DFT results

Q: What does r2SCAN give for Ga3AlAs2P2 in Cm?
A: The ΔEf is -0.54 eV per atom.

Task: estimate the SevenNet-l3i5 (machine-learned potential) result for Hf4C3N in R-3m.
Answer: ΔEf -1.25 eV per atom

Q: What does PBE give for M-type LuTaO4?
A: The ΔEf is -3.29 eV per atom.

Q: What does PBEsol give for intermetallic Mg3Sn in Cmmm?
A: The ΔEf is -0.12 eV per atom.

Q: What does LDA give for CuPt-ordered In2AsSb?
A: The ΔEf is -0.13 eV per atom.

Q: What does PET-OMat-S (machine-learned potential) give for Cs2Pt3S4 (cesium platinum sulfide) in Fmmm?
A: The ΔEf is -0.75 eV per atom.

Task: estimate the MACE-MPA-0 (machine-learned potential) result for Y2Ni2BiSb (yttrium nickel bismuth antimonide) in R3m.
Answer: ΔEf -0.79 eV per atom

As measured, K2S (Fm-3m) has a formation enthalpy of -91 kcal/mol, or -1.32 eV/atom (298 K).
Task: estimate the LDA result for antifluorite K2S.
Answer: ΔEf -1.19 eV per atom